| compound | space group | system | functional | remark | result |
|---|---|---|---|---|---|
| Ta2Sn | P63/mmc | - | LAK | - | density of states within about 0.2 eV of the Fermi level 0.715 states/eV per atom |
| AlB2-type TaB2 | P6/mmm | +1.2% uniaxial strain along [11-20] | LDA | - | density of states within about 0.2 eV of the Fermi level 0.330 states/eV per atom; mean Fermi velocity 8.725 10⁵ m/s |
| Pd₂Al₃ | P6₃/mmc, hexagonal | P = 6 GPa | MS-B86bl | - | density of states within about 0.2 eV of the Fermi level 0.380 states/eV per atom |
| SrCuSe₂ | Cmcm, orthorhombic | in the unit cell of SrCuS₂ | N12 | - | density of states within about 0.2 eV of the Fermi level 0.137 states/eV per atom |
| Cr4Zn2CO | P-3m1 | - | PBEsol+SOC | not the ground state; doubtful | density of states within about 0.2 eV of the Fermi level 1.045 states/eV per atom |
| Ti₂Nb₂C₃ | C2/m, monoclinic | - | GAM | - | density of states within about 0.2 eV of the Fermi level 0.378 states/eV per atom |
| PtFeP2 | P21/m | - | r²SCAN | - | density of states within about 0.2 eV of the Fermi level 0.321 states/eV per atom; spin polarisation near the Fermi level 52.16 %; largest spin moment on one atom 0.484 μB |
| rock-salt GaTe | Fm-3m | at 4 GPa | r²SCAN | - | density of states within about 0.2 eV of the Fermi level 0.357 states/eV per atom; mean Fermi velocity 12.42 10⁵ m/s |